Computed values

r2SCAN+rVV10 with HSE06 band edges run on MgZnSe2 (P-4m2, No. 115), Re replacing Zn (Re(Zn)), atomically ordered alloy (remark: spin-orbit coupling matters here, and is left out; less sure for a partly filled d or f shell; the host's gap may be too narrow) finished: (2+/+) level relative to the valence band maximum = 0.92 eV, (2+/+) level's depth below the conduction band minimum = 2.02 eV
r2SCAN+rVV10 run on a free-standing (001) film of 6 cation layers cut from antipolar orthorhombic (Pbca) HfO2, indexed on a 10.0 × 5.2 × 5.0 Å cell, bare, doped with 1 Si for Hf per 52 Å² cell, dopants in the second cation layer (remark: not checked against measurements; includes a lasting rearrangement of the host) finished: avg. effective CN of Si = 5.6, average Si bond length = 1.782 angstrom, mean Si Bader charge = 3.24 e, average bond vector change in regions remote from the dopants = 0.02 angstrom
PBEsol at r2SCAN's lattice run on m-hafnium(IV) oxide, Si–Cu defect pair (Si(Hf)–Cu(i)), charge state +2, C1 symmetry finished: length of the shortest Si–O bond at the defect center = 1.673 angstrom
r2SCAN+rVV10 run on 6-coordinate surface site on α-AlF3(01-12), ligand transfer F* + Ga(NMe2)3 → NMe2* + GaF(NMe2)2, which hands NMe2 to a top Al atom (originally bonded to 6 F), 1.92 nm² surface cell finished: equilibrium length of the newly formed N-Al bond in the optimized product structure = 2.02 angstrom
r2SCAN+rVV10 run on GeH4 on the fluorinated (111) surface of bixbyite Y2O3 carrying 3.1 bridging F atoms per nm², molecular adsorbate, areal density 0.52 nm⁻² finished: d_min(H_ads-Y_surf) = 2.69 angstrom, largest change in d(Ge–H) from the free to the adsorbed molecule = 0.007 angstrom
transition-state theory with Eckart tunneling on PBE0-D3(BJ)//ωB97X-D3(BJ) run on gas-phase protolysis Ni(EtCp)2 + HI → Ni(EtCp)I + EtCpH, EtCpH: 1-ethylcyclopentadiene (remark: the same calculation in ωB97M-V missed its lab check on rates) finished: log10 of the high-pressure-limit rate constant (cm³ molecule⁻¹ s⁻¹) at 100 °C = -18.2, log10 of the high-pressure-limit rate constant (cm³ molecule⁻¹ s⁻¹) at 200 °C = -17.3, log10 of the high-pressure-limit rate constant (cm³ molecule⁻¹ s⁻¹) at 300 °C = -16.7, log10 of the high-pressure-limit rate constant (cm³ molecule⁻¹ s⁻¹) at 400 °C = -16.3
PBEsol run on H/Zr(0001) (single adatom) (remark: not checked against measurements) finished: atomic adsorption energy with respect to the isolated atom (negative means binding) = -3.475 eV
r2SCAN on HSE06 geometries run on germanium, substitutional Mn impurity (Mn(Ge)), at the measured lattice, charge -1, spin 2, about Cs symmetry, nucleus: Ge with 4 Ge at 2.43 to 2.46 Å, 4.02 Å from the atom with the most spin, mean of 2 alike finished: spin density integrated over the atom's Voronoi cell = 0.013 electrons